Within rev-vdW-DF2, an ordered monolayer of the sulfonic acid C8H18O3S (R-SO3H → RSO3* + ½ H2, R = octyl) on bare Mo(110) substrate (remark: not checked against measurements; a small difference, which magnifies errors) is found to have a reaction energy per additional molecule as coverage goes from 3.58 to 4.09 nm⁻² (negative if favourable) of -3.4 eV and a reaction energy per additional molecule as coverage goes from 4.09 to 4.77 nm⁻² (negative if favourable) of -3.4 eV.
An inhibitor layer of 1,3-dimethylimidazol-2-ylidene (bound by IMe → C5H7N2* + ½ H2) on clean (100) surface of TiN (1.78 nm² cell) was studied in rev-vdW-DF2//r2SCAN+rVV10 (remark: r2SCAN+rVV10 missed its lab check on layers' densities and losses), where its ΔE$_{rxn}$ per added molecule, 3.4 → 3.9 nm⁻² equals 0.26 eV.
An inhibitor layer of CF3COOH (bound by CF3COOH → C2O2F3* + ½ H2) on clean copper (111) surface (1.48 nm² cell) was studied in RPBE//r2SCAN+rVV10 (remark: r2SCAN+rVV10 missed its lab check on layers' densities and losses), where its ΔE$_{rxn}$ per added molecule, 4 → 4.7 nm⁻² equals 0.65 eV, its ΔE$_{rxn}$ per added molecule, 4.7 → 5.4 nm⁻² equals 1.94 eV, its ΔE$_{rxn}$ per added molecule, 5.4 → 6.1 nm⁻² equals 1.10 eV and its ΔE$_{rxn}$ per added molecule, 6.1 → 6.7 nm⁻² equals 6.02 eV.
Within optB88-vdW on rev-vdW-DF2 geometries, an ordered monolayer of the alcohol C8H18O (R-OH → RO* + ½ H2, R = octyl) on bare Co(0001) (remark: not checked against measurements; a small difference, which magnifies errors) is found to have a reaction energy per additional molecule as coverage goes from 3.81 to 4.76 nm⁻² (negative if favourable) of -1.4 eV and a reaction energy per additional molecule as coverage goes from 4.76 to 5.44 nm⁻² (negative if favourable) of -0.7 eV.
Within BEEF-vdW on rev-vdW-DF2 geometries, an ordered monolayer of the amine C6H7N (R-NH2 → RNH2*, R = phenyl) on bare monoclinic HfO$_2$($\bar{1}$11) substrate (remark: not checked against measurements; a small difference, which magnifies errors; at one density or more, protons moved, so the layer isn't quite the equation's product) is found to have a reaction energy per additional molecule as coverage goes from 2.29 to 4.58 nm⁻² (negative if favourable) of -0.2 eV.
An inhibitor layer of 1,3-dimethylimidazol-2-ylidene (bound by IMe → C5H7N2* + ½ H2) on clean ruthenium (0001) surface (1.57 nm² cell) was studied in r2SCAN+rVV10 (remark: this method missed its lab check on layers' densities and losses), where its ΔE$_{rxn}$ per added molecule, 3.8 → 4.4 nm⁻² equals 0.97 eV.
An ordered monolayer of the amine C18H39N (R-NH2 → RNH2*, R = octadecyl) on bare Cu2O(111) was studied in r2SCAN+rVV10 on rev-vdW-DF2 geometries (remark: not checked against measurements; a non-stoichiometric surface may be more stable; a small difference, which magnifies errors; at one density or more, not every molecule is bonded to the surface; at one density or more, includes a rearrangement of the surface), where its reaction energy per additional molecule as coverage goes from 3.23 to 4.84 nm⁻² (negative if favourable) equals -2.2 eV.
An ordered monolayer of the thiol C12H10S (R-SH → RS* + H*, R = biphenyl-4-yl, H* on a surface anion) on bare monoclinic WO$_3$(001) substrate was studied in rev-vdW-DF2 (remark: not checked against measurements; a small difference, which magnifies errors; at one density or more, protons moved, so the layer isn't quite the equation's product), where its reaction energy per additional molecule as coverage goes from 1.84 to 3.69 nm⁻² (negative if favourable) equals -1.5 eV.